DFT results

Calculations on Cl_O in amorphous In-Zn oxide (In:Zn = 2:1) (mean over sites) with HSE06 hybrid DFT (remark: a learned potential made the glass; not checked against measurements; the sites that gave a value needn't be typical; some of the neutral vacancies are shallow in r2SCAN, and may ionise in a larger cell) yield a Fermi level, counted upwards from the conduction band minimum, at which the ion takes two electrons and parts into a neutral O vacancy and a distant ion (charge +1) of 0.85 eV. Calculations on a substitutional chlorine impurity (Cl_O) in amorphous InGaZnO$_4$ prepared by melt quenching at 3 K/ps (at an O site originally bonded to Ga at 1.85 Å, Zn at 1.96 Å, In at 2.16 Å, In at 2.38 Å) with DD-PBE0 (remark: a learned potential made the glass; not checked against measurements; one site in one model) yield a Fermi level, counted upwards from the conduction band minimum, at which the ion takes two electrons and parts into a neutral O vacancy and a distant ion (charge +1) of -0.06 eV.